Crystal	Symmetry	Case	Functional	Remark	Result
anatase TiO2 with 1 Sr for Ti and 1 O vacancy in 8 formula units	-	lowest arrangement found, stress-free, space group P1, the ideal anatase cell's axes a ≤ b	r2SCAN+rVV10	not checked against measurements; the anatase cell is probably only metastable; the anatase cell is partly reconstructed	a-axis lattice constant 3.599 Å; lattice constant b 3.808 Å; c-axis lattice constant 10.497 Å; volume per f.u. 35.64 Å^3; maximum deviation of the cell angles from 90° 6.0 °
amorphous In-Zn oxide (In:Zn = 1:5)	-	Zn atom (bonded to 4 O at 1.93 to 2.05 Å) (the highest in coupling of 3 such), defect-free, quenched sample 2	HSE06 on r2SCAN geometries	such values missed their lab check; a learned potential made the glass; the sign means little, as η is near 1	⁶⁷Zn NMR quadrupolar coupling parameter C_Q 25.5 MHz
non-crystalline Si3N4 with 4.3 surface NH2 and 4.3 surface NH per square nanometer	-	(2,4-dimethylpentadienyl)(ethylcyclopentadienyl)ruthenium adsorbed on a full inhibitor layer of acetylacetone (enol) (bound by Hacac + NH2* → C5H7O2* + NH3; 3.4 per nm²), in-plane cell area 1.16 nm², pressure of the gas 10 Pa	transition-state theory on r2SCAN+rVV10	not checked against measurements; one patch of a glass that a learned potential made; the slab has a lower form; with estimated vibrations	log10(equilibrium coverage) of the molecularly adsorbed species at 250 °C, as a fraction of sites and with reactions neglected -8.7
(111)-oriented silicon in which every top surface atom carries one Cl atom	-	etch step (*Si)3SiCl + MeOH(g) → (*Si)3Si(OCH3) + HCl(g) (MeOH replacing Cl), in-plane cell area of 1.15 nm²	r2SCAN+rVV10	this method missed its lab check on barriers	activation energy Ea with respect to the adsorbed reactant state 1.70 eV; ΔETS vs. isolated reactants 1.48 eV; energy barrier for the back reaction from the adsorbed product complex 1.61 eV; max(E_later − E_earlier) over all pairs of states on the reaction pathway, desorption included 1.70 eV
splitting of chemisorbed CH3CCHC into adsorbed CH2CCHC and a hydrogen adatom on Al-terminated θ-CuAl2(001)	-	-	r2SCAN+rVV10//rev-vdW-DF2	not checked against measurements; the surface itself rearranges	reaction energy relative to isolated adsorbed species, without coadsorbate interactions 0.48 eV
Si substituting for Ni at the (111) twin boundary in MnP-type NiSi	-	one antisite atom per 1.14 nm²	DFT (PBEsol)	not checked against measurements	energy of the solute at its most stable segregation site minus that on a substitutional site in bulk NiSi -1.43 eV
interstitial O in amorphous InGaZnO4	-	at a site where it rests at charge 0 as a peroxide ion, with O bonded to Ga at 1.86 Å, and O bonded to Zn at 2.01 Å, In at 2.15 Å	DD-PBE0	a learned potential made the glass; not checked against measurements, and a related check on crystals missed; a single hole may be bound too weakly; one site in one model	effective U of the defect -0.89 eV
amorphous SiO2 with 4.1 OH per nm²	-	reaction O-H* + Ru(dmpd)2 → O-Ru(dmpd)* + Hdmpd (Ru(dmpd)2 = bis(2,4-dimethylpentadienyl)ruthenium) at a full inhibitor layer of bis(dimethylamino)dimethylsilane (bound by SiMe2(NMe2)2 + H* → SiC4H12N* + C2H7N; 2.1 per nm²), 1.45 nm² cell, gas at 10 Pa	transition-state theory on ωB97M-V//r2SCAN+rVV10	not checked against measurements; one patch of a glass that a learned potential made; the separated products may be too high; the slab has a lower form; with estimated vibrations	Ea for desorption of the gaseous product (Arrhenius, 250 °C) 0.96 eV; log10 k_des (k_des in s⁻¹) for the gaseous product at 250 °C 10.4
Co-terminated fluorite CoSi2(100) with a flat, clean surface	-	(1×1) surface cell	DFT (r2SCAN)	not checked against measurements	fraction of electrons reflected into a different band 0.33
Cu2O(100) with 5.6×10¹⁴ cm⁻² bridging OH (copper native oxide model)	-	reaction C5H7O2* + H* → Hacac at a full inhibitor layer of acetylacetone (enol) (bound by Hacac + OH* → C5H7O2* + H2O; 2.8 per nm²), supercell area of 1.43 nm²	transition-state theory on optB88-vdW//r2SCAN+rVV10	r2SCAN+rVV10 missed its lab check on layers' densities and losses; the saddle may be that of another motion	Arrhenius activation energy for the forward reaction (250 °C) 1.86 eV; common logarithm of the forward-reaction rate coefficient in s⁻¹ at 250 °C -4.7; log10(k_−1/s⁻¹) for the reverse step at 250 °C 11.9
monoclinic YAl3N4	Cm	Co interstitial defect (Co_i), alloy with an ordered atomic arrangement	hybrid DFT (HSE06)	a lower state may be missing; this method missed its lab check on levels	ZPL (e⁻ capture at q = +2) 2.56 eV; reorganization energy for electron capture by the q = +2 defect 1.42 eV; emission maximum assuming radiative electron capture by a center of charge +2 1.14 eV; spectral width of the emission at T = 300 K (e⁻ capture, initial q = +2) 0.73 eV
AlB2-type ZrB2	P6/mmm	-	RPBE + Boltzmann transport with electron-phonon scattering	the same calculation in r2SCAN missed its lab check	ρa(295 K), phonon-limited 4.90 micro-ohm cm; ρc(295 K), phonon-limited 6.10 micro-ohm cm; electron-phonon resistivity ρe-ph at 295 K (inverse of the orientationally averaged conductivity) 5.24 micro-ohm cm; electron mean free path at 295 K, ρλ/ρph 44.5 nm